We ran one-shot HSE06 on r2SCAN+rVV10 orbitals and geometries on a free-standing (111) slab of polar orthorhombic (Pca21) ZrO$_2$ with 5 cation layers (bulk P along [001], HCl surface density of 1 per 46 Å² on each of the two faces) (remark: not checked against measurements) and found that its bulk energy of the parent phase with respect to monoclinic P21/c bulk is 62.4 meV per cation.
When a free-standing (001) film of 6 cation layers cut from tetragonal (P42/nmc) HfO2 (indexed on a 3.6 × 3.6 × 5.2 Å cell, with 2 NH3 taken up on each face per 25 Å² cell) is calculated with r2SCAN on r2SCAN+rVV10 geometries (remark: not checked against measurements), the bulk energy of the parent phase with respect to monoclinic P21/c bulk is 147.5 meV per cation.